DFT results

When wurtzite Al0.67Sc0.33N with 8.33% Y on the cation sublattice ((0001) film at -3% biaxial strain, one quasi-random Al28Sc16Y4N48 cell, lowest unconstrained path found for polarization reversal in 48 formula units) is calculated with r²SCAN+rVV10 (remark: not checked against measurements), the switching barrier E_b is 69.1 meV per formula unit.

When dissociative electron capture by gaseous BCl2(OSiH3) to give BCl(OSiH3) + Cl⁻ is calculated with r²SCAN-D4//ωB97X-D3(BJ) (remark: not checked against measurements), the thermochemical onset at 0 K is 1.43 eV.

We ran transition-state theory on HSE06-D3(BJ)//r²SCAN+rVV10 on Mo(CO)6 adsorbed on a full inhibitor layer of methanesulfonic acid (bound by MeSO3H + OH* → CH3SO3* + H2O; 3.4 per nm²) on a-SiO2 with a surface OH coverage of 4.1 per nm² (1.45 nm² cell) (remark: not checked against measurements; one patch of a glass that a learned potential made; the slab has a lower form; with estimated vibrations) and found that its activation energy of non-dissociative desorption at 250 °C (Arrhenius) is 0.56 eV, its base-10 logarithm of the rate constant for desorption of the intact molecule in s⁻¹ at 150 °C is 9.7, its base-10 logarithm of the rate constant for desorption of the intact molecule in s⁻¹ at 250 °C is 11.0 and its base-10 logarithm of the rate constant for desorption of the intact molecule in s⁻¹ at 350 °C is 11.9.

When Ti-doped stepped Ru(10-15) (one dopant atom on the Ru site 0.8 Å below the surface) is calculated with rev-vdW-DF2, the Ti height above the topmost atoms of the clean surface is -0.62 Å, the Ti off-centering distance is 0.14 Å, the d_min(Ti–Ru) is 2.61 Å, the partial charge on Ti from Bader analysis is 1.24 e and the maximum displacement of the host atoms is 0.04 Å.

We ran TASK on r²SCAN+rVV10 geometries on 2H-WSe2 (space group P63/mmc) with As replacing 1.56% of the Se atoms (5.0×10²⁰ cm⁻³) (bulk layered crystal, periodic array of neutral dopants, at the undoped r2SCAN+rVV10 lattice, no spin-orbit coupling) (remark: not checked against measurements) and found that its valence-band shift ΔE_v relative to the undoped crystal, aligned at the host cores is 0.066 eV, its VBM spectral weight is 96 %, its percentage contribution of arsenic to the valence band maximum (VBM) is 1.9 %, its shift of the conduction band minimum on doping, referenced to the host atomic cores is 0.020 eV, its CBM spectral weight is 98 % and its percentage contribution of arsenic to the conduction band minimum (CBM) is 0.2 %.

We ran DD-PBE0 on an O vacancy occupied by two H in amorphous Ga-Zn oxide with Ga:Zn = 1:5 (remark: a learned potential made the glass; not checked against measurements) and found that its site-to-site standard deviation of the H incorporation energy into the vacancy from H2 gas, per H, q = 0 (empty) and q = 0 (filled), E_F at the CBM is 0.30 eV and its site-to-site standard deviation of the H incorporation energy into the vacancy from H2 gas, per H, q = +2 (empty) and q = 0 (filled), E_F at the CBM is 0.39 eV.

When a Co-for-Al substitution in zinc-blende aluminium arsenide in F-43m (charge -1, 3 unpaired electrons, no free-carrier scattering, 1e20 defects/cm³) is calculated with HSE06 (partly with r²SCAN force constants) + T-matrix and Boltzmann transport (remark: the same calculation in r2SCAN missed its lab check on dopants that give free carriers; the defect's scattering is probably a little low; leaves out scattering by the defect's spin or reorientation), the ⟨τ_ph-def⁻¹⟩ at 0.5 THz is 0.0092 ns⁻¹, the ⟨τ_ph-def⁻¹⟩ at 1 THz is 0.17 ns⁻¹, the ⟨τ_ph-def⁻¹⟩ at 1.5 THz is 1.2 ns⁻¹, the ⟨τ_ph-def⁻¹⟩ at 2 THz is 7.0 ns⁻¹, the ⟨τ_ph-def⁻¹⟩ at 3 THz is 37 ns⁻¹ and the ⟨τ_ph-def⁻¹⟩ at 4 THz is 26 ns⁻¹.

When the oxygen vacancy after addition of 2 H in the near-interface region of Al2O3 (amorphous) on In2O3(001) (bixbyite) (2.4 Å into the bixbyite In2O3 from interface 1) is calculated with r2SCAN (remark: one site in one model; one charge is only metastable; the passivant doesn't stay bonded at the defect; a nearby site is lower; a lower state of another sort isn't counted; its depth differs with its charge; the same calculation in HSE06 missed its lab check), the E(+4/+3) − E_V in bixbyite In2O3 is 1.72 eV.

When the aqueous cleavage of the Hf-N bond of Hf(NH2)3-NHHf(NH2)3 (a cluster model of a nitrogen-rich nitride of Hf) by HF2⁻ (3 further explicit waters, etchant at 1 mol/L, a path on which the metal first binds the new group) is calculated with ωB97M-V/SMD//B3LYP-D4 (remark: this method missed its lab check; includes the metal's uptake of water; the metal may hold too few waters; forms with a further bridge, which can be much lower, were left out), the reactant complex (RC) electronic energy relative to infinitely separated reactants is -458.1 kJ/mol, the electronic energy of the first saddle point (Hf–F bond formation) measured from the separated reactants is -464.8 kJ/mol, the ΔE_el(INT1, bond intact, new non-aqua ligand on the metal) vs. separated reactants is -524.5 kJ/mol, the E_el(TS2, Hf–F forming) − E_el(separated reactants) is -478.2 kJ/mol, the E_el(INT2) − E_el(separated reactants) with the bond intact and a new non-H2O ligand on the metal is -551.3 kJ/mol and the electronic energy of the third saddle point (H transfer) relative to the separated-reactant limit is -524.0 kJ/mol.

We ran rev-vdW-DF2 on the band of the scissor of AsH2 bonded to Si (one mode per cell) at the reacting site after the step AsH3(g) → AsH2* + H* (at the two atoms of one dimer (bare Si and bare Ge)) on clean Si(001)-2×1 (2.4 nm² cell) (remark: the product may have lower forms) and found that its harmonic normal-mode frequency is 938 1/cm.

When ethanol adsorbed on non-crystalline Si3N4 with 4.3 surface NH2 and 4.3 surface NH per square nanometer (1.16 nm² cell, gas at 10 Pa) is calculated with transition-state theory on ωB97M-V//r²SCAN+rVV10 (remark: not checked against measurements; one patch of a glass that a learned potential made; the slab has a lower form), the log10 of the fractional coverage of physisorbed or chemisorbed intact molecules in equilibrium with the gas at 250 °C, not counting reactions is -4.9.

We ran RPBE-D3//r²SCAN+rVV10 on RuCp2 adsorbed on AlN(0001), with NH2 on three in four of the top Al atoms and NH3 on the rest (coverage 1.00 per nm², intact) (remark: not checked against measurements; the slab has an unscreened polarization field) and found that its energy of adsorption, negative when adsorption is favorable is -0.55 eV.